DFT results

| Formula | System | Theory | Remark | Result |
|---|---|---|---|---|
| a free-standing (111) film of 5 cation layers cut from polar orthorhombic (Pca21) HfO2 | polar axis c, with 1 × (O replaced by 2 F) on each face per 45 Å² cell | LDA on r²SCAN+rVV10 geometries | not checked against measurements | total energy of the corresponding bulk phase relative to the bulk m-phase (P21/c) 48.6 meV per cation; difference in vacuum energy level, positively poled face minus negatively poled face -2.12 eV |
| a free-standing (112) film of 4 cation layers cut from tetragonal (P42/nmc) ZrO2 | indexed on a 3.6 × 3.6 × 5.2 Å cell, bare | HSE06 on r²SCAN+rVV10 geometries | not checked against measurements | total energy of the corresponding bulk phase relative to the bulk m-phase (P21/c) 95.3 meV per cation |
| slab model of the orthorhombic Pbcn Hf0.5Zr0.5O2 (101) surface (free-standing, 3 cation layers) | bare slab with cations ordered in alternating Hf and Zr planes, Miller indices for a 4.9 × 5.7 × 5.2 Å cell | one-shot HSE06 on r²SCAN+rVV10 orbitals and geometries | not checked against measurements | total energy of the corresponding bulk phase relative to the bulk m-phase (P21/c) 82.2 meV per cation |